{"formula": "underdense amorphous InGaZnO4 of density 4.75 g/cm³", "case": "Ga atom (bonded to 4 O; 3.99 Å from the defect) at an O vacancy (charge +2; the missing O was bonded to 3 In and 1 Ga; nearest metals In at 2.4 Å, In at 2.6 Å, Ga at 2.7 Å, In at 3.0 Å and Zn at 3.6 Å)", "xc": "r2SCAN", "remark": "not checked against measurements; a learned potential made the glass; the structure isn't a minimum in HSE06; includes a lasting rearrangement of the glass; without the cell's charged background, about 0.2 eV higher per unit of positive charge; with the core hole its sign may differ", "ΔE_B(Ga 1s, initial state) with respect to the pristine-film Ga average [eV]": 0.05, "initial-state ΔBE(Ga 1s) vs. the same atom without the defect [eV]": -0.03}